DFT results

With r2SCAN+rVV10//rev-vdW-DF2, we obtain for the elementary step *H2O2 → *OOH + *H on Ir(111) in the presence of 1.9 adsorbed MeCp per nm² (A = 1.61 nm²) (remark: the same calculation in rev-vdW-DF2 missed its lab check on clean surfaces' barriers; an adsorbed state may be short-lived) a reverse activation barrier from the separately adsorbed products of 0.78 eV.

Calculations on lone lead atom on a free-standing one-layer 1T-HfSe2 membrane with two Se vacancies, one in each face and as near each other as possible with RPBE on r2SCAN+rVV10 geometries (remark: not checked against measurements; may not be converged; the empty opening is metastable; leaving the opening costs more) yield a barrier to pass through the sheet from where it lands of 0.92 eV.

With RPBE, we obtain for Zr substituting for Al at the Σ5 (210)[001] symmetric tilt grain boundary in CsCl-type NiAl (Zr at one atom per 0.37 nm² of GB, loading along the GB normal at 0 K, no Poisson relaxation, 88-site bicrystal cell, narrowest dimension 5.7 Å, GB separation 14 Å, strain from clean bicrystal length L0, σ > 0 in tension) a normal stress (at 0% strain) of -1.4 GPa, a normal stress (at 3% strain) of 4.5 GPa, a normal stress (at 6% strain) of 8.9 GPa, a normal stress (at 9% strain) of 12.5 GPa, a normal stress (at 12% strain) of 15.3 GPa and a normal stress (at 13.5% strain) of 16.3 GPa.

Calculations on an O atom (neighbours Ga at 1.82 Å (which has 4 O), Zn at 1.89 Å (4 O), Zn at 1.90 Å (5 O)) in amorphous InGaZnO4 of low density (5.53 g/cm³) (defect-free, quenched sample 6, 1 eV broadening, energy scale calibrated to ZnO's measured peak) with r2SCAN with half a core hole (remark: not checked against measurements; a learned potential made the glass) yield a peak cross-section of the O K-edge absorption (1st of 2 peaks) of 1.16 Mb and a peak cross-section of the O K-edge absorption (2nd of 2 peaks) of 0.50 Mb.